Simulation summary

## Ti2Fe3Sb2 [R3m]
MACE-MPA-0 (machine-learned potential) results
ΔH$_f$: -0.36 eV atom⁻¹

## NiAs-type ScTe, lead atom occupying a scandium lattice site (Pb$_{Sc}$), substituted fraction x = 1/24
AM05 results
remark: doubtful: it includes the strain energy of another functional's geometry
substitution energy: 2.70 eV

## TiCrAs [No. 189], (10$\bar{1}$0) surface plane, slab thickness = 11.4 Å
r2SCAN meta-GGA results
remark: doubtful
surface formation energy: 1.59 J m-2

## KLa2TaO6 [R3], Cs substituting for K, 1 in 4
SOGGA results
remark: doubtful: it includes the strain energy of another functional's geometry
substitution energy: 0.47 eV

## Mg$_3$InAlO$_6$ [No. 160], neutral interstitial magnesium (Mg$_{i}$), 33-atom supercell
HSE06 hybrid DFT results
calculated largest E$_g$ near the Fermi energy: 1.645 eV
calculated energy gap between occupied and unoccupied states: 1.073 eV

## Mg$_5$Au$_4$Ge [No. 123], neutral vacancy on the magnesium sublattice (V$_{Mg}$) (site 3 of 3), 40-atom cell, chemical potentials of the pure elements
DFT (PBEsol) results
ΔE$_f$: 1.32 eV

## Cr5Ir [P4/mmm], Au substituting for Ir, 1 in 4
r²SCAN+rVV10 results
remark: doubtful
near-Fermi-level density of states (DOS, window half-width ≈ 0.4 eV): 0.562 states/eV per atom
spin polarisation near the Fermi level: 65.31 %
total spin magnetic moment of the cell: 13.68 μB
maximum site-projected spin moment: 2.832 μB

## MgGaAs [No. 5], (001) surface plane, slab thickness = 22.5 Å
WC results
conduction band minimum below the vacuum level: 3.07 eV

## Ta$_2$NiAl$_3$ [No. 166], gold atom occupying a nickel lattice site (Au$_{Ni}$), substituted fraction x = 1/4
r²SCAN+SOC results
near-Fermi-level density of states (DOS, window half-width ≈ 0.4 eV): 0.446 states/eV per atom

## Ni2PdIrSi2 [P4mm], Bi at the Si position (BiSi) (next to 1 Ir, 4 Ni and 4 Pd), sublattice concentration 1/8
r2SCAN meta-GGA results
substitution energy: 3.08 eV

## Sc$_6$ReO$_{12}$ [No. 148], neutral helium interstitial (He$_{i}$), 38-atom cell, chemical potentials of the pure elements
HSE06 hybrid DFT results
ΔE$_f$: 1.34 eV

## geikielite (MgTiO$_3$)
EV93 results
calculated largest E$_g$ near the Fermi energy: 3.845 eV
calculated energy gap between occupied and unoccupied states: 3.845 eV
experiment: band gap 3.7 eV (298 K)

## NbFeIr$_2$ [No. 123], neutral antisite iron on the niobium sublattice (Fe$_{Nb}$), 32-atom supercell
r2SCAN meta-GGA results
mean outward relaxation of the nearest neighbours around the defect: -0.023 Å
maximum host-atom displacement: 0.040 Å

## α-cristobalite GeO$_2$ [No. 92], (101) surface plane, slab thickness = 8.2 Å
HISS results
conduction band minimum below the vacuum level: 4.25 eV

## PdTl$_2$Br$_4$Cl$_2$ [No. 139]
HSE12 results
remark: doubtful: it includes the strain energy of another functional's geometry
ΔE$_{mix}$ vs. Fm$\bar{3}$m PdTl$_2$Cl$_6$ and Fm$\bar{3}$m PdTl$_2$Br$_6$: 1.205 meV atom⁻¹

## Ta$_4$ZnGaC$_2$ [No. 187], (11$\bar{2}$0) surface plane, slab thickness = 7.7 Å
optB88-vdW results
remark: doubtful: it includes the strain energy of another functional's geometry
surface formation energy: 2.82 J m-2